Calculated properties

## silicon (Si), substitutional Au atom complexed with H at an interstitial site, charge +1, spin 1/2, about C1 symmetry, nucleus: Si with 3 Si at 2.32 to 2.39 Å and 1 Au at 2.36 Å, 4.01 Å from the atom with the most spin
r2SCAN on HSE06 geometries results
integrated spin magnetization in the atom's Voronoi volume: 0.054 electrons